DFT results

formula; symmetry; theory; result
Ba3MgO; Pm-3m, #221; DFT (r2SCAN); cell length a 5.590 Å
AlC6RuTa8; P-6m2, #187; PET-MAD-S 1.6 (machine-learned potential); "Hill shear modulus 104.7 GPa; Hill-averaged Young's modulus 269.5 GPa; C11 350.5 GPa; C12 127.2 GPa; C13 156.5 GPa; C33 319.8 GPa"